Relaxed structures from a DFT study of the reaction Si-H* + FeCp2 → Si-Fe(C5H5)* + CpH (ligand exchange on a hydrogen-ended surface) on Si(100)-(2×1), with one H on each dimer atom

They can include metastable forms and reference structures, such as a clean host or a free molecule. Learned potentials proposed many of the starting structures, and made any amorphous part.

A slab (C5FeH28Si56), relaxed in r2SCAN+rVV10 with the first 32 atoms held:
90
Lattice="10.8715 0 0 0 10.8715 0 0 0 27.5" pbc="T T F"
H 0.806 0.806 6.006
H 6.239 0.804 6
H 1.912 1.912 6.006
H 7.35 1.914 6
H 3.524 3.524 6.006
H 8.957 3.522 6
H 4.63 4.63 6.006
H 10.068 4.632 6
H 0.804 6.239 6
H 6.242 6.242 6.006
H 7.348 7.348 6.006
H 1.914 7.35 6
H 3.522 8.957 6
H 8.959 8.959 6.006
H 4.632 10.068 6
H 10.066 10.066 6.006
Si 0 0 6.928
Si 5.436 0 6.928
Si 2.718 2.718 6.928
Si 8.154 2.718 6.928
Si 0 5.436 6.928
Si 5.436 5.436 6.928
Si 2.718 8.154 6.928
Si 8.154 8.154 6.928
Si 4.077 1.359 8.287
Si 9.513 1.359 8.287
Si 1.359 4.077 8.287
Si 6.795 4.077 8.287
Si 4.077 6.795 8.287
Si 9.513 6.795 8.287
Si 1.359 9.513 8.287
Si 6.795 9.513 8.287
Si 5.46 2.694 9.645
Si 10.849 2.742 9.636
Si 8.177 5.413 9.642
Si 2.694 5.46 9.645
Si 0.017 8.136 9.649
Si 5.414 8.176 9.643
Si 2.744 10.847 9.637
Si 8.132 0.021 9.65
Si 1.367 1.365 10.9
Si 4.077 4.078 10.918
Si 6.799 6.796 10.917
Si 9.511 9.514 10.939
Si 6.792 1.357 11.089
Si 9.51 4.07 11.076
Si 1.355 6.796 11.085
Si 4.075 9.512 11.079
Si 0.009 0.021 12.228
Si 2.716 2.718 12.229
Si 5.437 5.438 12.228
Si 8.143 8.159 12.259
Si 8.156 2.717 12.487
Si 0 5.421 12.476
Si 2.72 8.154 12.484
Si 5.427 10.867 12.486
Si 9.593 1.281 13.728
Si 3.995 1.436 13.724
Si 1.436 3.997 13.724
Si 6.716 4.153 13.722
Si 4.156 6.718 13.722
Si 9.427 6.832 13.726
Si 6.862 9.454 13.748
Si 1.301 9.615 13.716
Si 10.286 8.731 14.783
Si 4.926 3.226 14.938
Si 3.224 4.93 14.938
Si 2.208 0.523 14.958
Si 0.499 2.22 14.951
Si 7.631 5.939 14.956
Si 5.934 7.651 14.951
Si 8.628 10.406 14.966
H 0.126 2.602 16.348
H 5.304 2.849 16.334
H 2.847 5.308 16.334
H 8.006 5.544 16.349
H 5.533 7.996 16.349
H 2.589 0.135 16.351
H 10.612 8.447 16.375
Fe 9.384 9.407 16.904
H 6.736 9.971 17.683
H 7.593 7.447 18.046
C 7.701 9.677 18.065
C 8.144 8.344 18.282
H 8.72 0.773 18.437
C 8.756 10.567 18.467
C 9.469 8.401 18.78
C 9.844 9.768 18.913
H 10.095 7.55 19.001
H 10.802 10.13 19.253
